PET-OMat-S (machine-learned potential) predicts that La2ScBiO6 (P4/mmm) (at 3 GPa) has a cell volume per atom of 15.2 Å³/atom.

PBE gives InGaSb2 (P3m1) (-3% biaxial strain in the (0001) plane) a lattice parameter along the a axis of 4.397 Å, a unit-cell parameter c of 7.582 Å, a crystallographic density D_x of 5.600 g/cm³, an average distance from each atom to its closest neighbor of 2.713 Å, a minimum distance from Sb to its nearest neighbors of 2.689 Å and a d_max from Sb to its first coordination shell of 2.861 Å.

MACE-MPA-0 (machine-learned potential) predicts that orthorhombic Sn2SbNbO6 (Pmm2, No. 25) has a formation energy of -1.64 eV atom⁻¹.

PBE gives tetragonal MoCSi (I4mm, No. 107) (+1.6% biaxial strain in the (001) plane) a density of electronic states g(E) within roughly 0.2 eV on either side of the Fermi level of 0.559 states/eV per atom, a mean Fermi speed of 4.210 10⁵ m/s, an E_strain of 5.724 meV/atom and a mean in-plane normal stress in the tension-positive convention of 4.809 GPa.